formula & symmetry & case & method & avg. NN distance r$_{NN}$ [Å] & vertical distance between the film's topmost and bottommost nuclei [Å] & shortest interatomic distance [Å] \\
\hline
Si3C & Imm2 & (110) surface, 16.1 Å film & DFT (r2SCAN) & 1.895 & 15.50 & 1.775 \\